formula  symmetry  system  method  result
monoclinic BaIr2Si9(111) slab  C2/c, No. 15  top layer BaSi, then 4 Si, from the bulk band edges  r2SCAN  electron affinity χ 3.21 eV
trigonal Ba9Sn3N2(0001) slab  P-3m1, No. 164  top layer Sn, then 3 Ba  r2SCAN  work function 2.54 eV
C15 LaRh2(111) slab  -  top layer half a layer of Rh, then La  r2SCAN  work function 2.69 eV
tetragonal C12H16AgBF4N4O2(001) slab  P-4, No. 81  top layer 2 H, then 2 H, 2 C, 2 H (out of H2N2), C2O, 2 H, 2 C, 2 N (out of H2N2), 2 F and AgB, from the bulk band edges  r²SCAN+rVV10  electron affinity χ -1.24 eV